MoO2Cl2 adsorbed on a full inhibitor layer of butyl(dimethylamino)dimethylsilane (bound by SiMe2(nBu)(NMe2) + H* → SiC6H15* + C2H7N; 2.1 per nm²), less one molecule per cell, on amorphous SiO2 with 4.1 OH per nm² (1.45 nm² cell) was studied in transition-state theory on r²SCAN+rVV10 (remark: not checked against measurements; one patch of a glass that a learned potential made; the slab has a lower form; with estimated vibrations), where its Arrhenius activation energy of molecular desorption (400 °C) equals 0.54 eV, its log10 of the prefactor of molecular desorption in s⁻¹ (400 °C) equals 16.4, its log10 of the rate constant of molecular desorption in s⁻¹ (250 °C) equals 11.2, its log10 of the rate constant of molecular desorption in s⁻¹ (400 °C) equals 12.4 and its log10 of the rate constant of molecular desorption in s⁻¹ (550 °C) equals 13.1. Within transition-state theory on optB88-vdW//r²SCAN+rVV10, MoCl5 adsorbed on a full inhibitor layer of acetic acid (bound by AcOH + OH* → C2H3O2* + H2O; 6.7 per nm²), less one molecule per cell, on a-HfO₂ with an OH site density of 6.7 sites/nm² (surface cell area 1.19 nm²) (remark: not checked against measurements; one patch of a glass that a learned potential made; with estimated vibrations) is found to have a Arrhenius activation energy of molecular desorption (400 °C) of 1.42 eV, a log10 of the rate constant of molecular desorption in s⁻¹ (250 °C) of 5.4, a log10 of the rate constant of molecular desorption in s⁻¹ (400 °C) of 8.4 and a log10 of the rate constant of molecular desorption in s⁻¹ (550 °C) of 10.4. Within transition-state theory on optB88-vdW//r²SCAN+rVV10, TaCl5 adsorbed on a full inhibitor layer of butanethiol (bound by BuSH → C4H9* + S* + ½ H2; 2.7 per nm²), less one molecule per cell, on bare W(110) slab (surface cell area 1.48 nm²) (remark: not checked against measurements; with estimated vibrations) is found to have a Arrhenius activation energy of molecular desorption (400 °C) of 2.89 eV, a log10 of the rate constant of molecular desorption in s⁻¹ (250 °C) of -10.1, a log10 of the rate constant of molecular desorption in s⁻¹ (400 °C) of -3.8 and a log10 of the rate constant of molecular desorption in s⁻¹ (550 °C) of 0.1. Within transition-state theory on r²SCAN+rVV10, isopropoxodimethylaluminium adsorbed on a full inhibitor layer of acetic acid (bound by AcOH + OH* → C2H3O2* + H2O; 5.4 per nm²), less one molecule per cell, on a-Al₂O₃ with an OH site density of 7.2 sites/nm² (surface cell area 1.11 nm²) (remark: not checked against measurements; one patch of a glass that a learned potential made; the reference layer relaxed to a lower form; the slab has a lower form; with estimated vibrations) is found to have a Arrhenius activation energy of molecular desorption (250 °C) of 1.65 eV, a log10 of the prefactor of molecular desorption in s⁻¹ (250 °C) of 21.5, a log10 of the rate constant of molecular desorption in s⁻¹ (150 °C) of 1.8, a log10 of the rate constant of molecular desorption in s⁻¹ (250 °C) of 5.6 and a log10 of the rate constant of molecular desorption in s⁻¹ (350 °C) of 8.1. RuO4 adsorbed on a full inhibitor layer of aniline (bound by aniline → C6H6N* + ½ H2; 1.9 per nm²) on bare Ru(0001) slab (surface cell area 1.57 nm²) was studied in transition-state theory on optB88-vdW//r²SCAN+rVV10 (remark: not checked against measurements; with estimated vibrations), where its Arrhenius activation energy of molecular desorption (250 °C) equals 4.17 eV, its log10 of the rate constant of molecular desorption in s⁻¹ (150 °C) equals -32.5, its log10 of the rate constant of molecular desorption in s⁻¹ (250 °C) equals -22.9 and its log10 of the rate constant of molecular desorption in s⁻¹ (350 °C) equals -16.5. Within transition-state theory on r²SCAN+rVV10, WF6 adsorbed on a full inhibitor layer of acetic acid (bound by AcOH + NH2* → C2H3O2* + NH3; 4.3 per nm²) on a-Si₃N₄ with 4.3 NH₂/nm² and 4.3 NH/nm² (surface cell area 1.16 nm²) (remark: not checked against measurements; one patch of a glass that a learned potential made; the slab has a lower form; with estimated vibrations) is found to have a Arrhenius activation energy of molecular desorption (400 °C) of 0.36 eV, a log10 of the prefactor of molecular desorption in s⁻¹ (400 °C) of 15.5, a log10 of the rate constant of molecular desorption in s⁻¹ (250 °C) of 12.0 and a log10 of the rate constant of molecular desorption in s⁻¹ (400 °C) of 12.8. Within transition-state theory on HSE06-D3(BJ)//r²SCAN+rVV10, bis(ethylcyclopentadienyl)ruthenium adsorbed on a full inhibitor layer of ethanol (bound by EtOH + OH* → C2H5O* + H2O; 4.5 per nm²) on hydroxylated monoclinic ZrO₂(1̄11) facet bearing 4.5 bridging OH groups per square nanometer (surface cell area 1.33 nm²) (remark: not checked against measurements; with estimated vibrations) is found to have a Arrhenius activation energy of molecular desorption (250 °C) of 0.70 eV, a log10 of the rate constant of molecular desorption in s⁻¹ (150 °C) of 9.9, a log10 of the rate constant of molecular desorption in s⁻¹ (250 °C) of 11.5 and a log10 of the rate constant of molecular desorption in s⁻¹ (350 °C) of 12.6. Within transition-state theory on r²SCAN+rVV10, MoCl5 adsorbed on a full inhibitor layer of p-toluidine (bound by toluidine → C7H8N* + ½ H2; 2.0 per nm²) on bare Mo(110) slab (surface cell area 1.54 nm²) (remark: not checked against measurements; the adsorbed precursor is ionized, so this holds only at about one per cell; with estimated vibrations) is found to have a Arrhenius activation energy of molecular desorption (400 °C) of 2.96 eV, a log10 of the prefactor of molecular desorption in s⁻¹ (400 °C) of 16.8, a log10 of the rate constant of molecular desorption in s⁻¹ (250 °C) of -11.7, a log10 of the rate constant of molecular desorption in s⁻¹ (400 °C) of -5.3 and a log10 of the rate constant of molecular desorption in s⁻¹ (550 °C) of -1.3.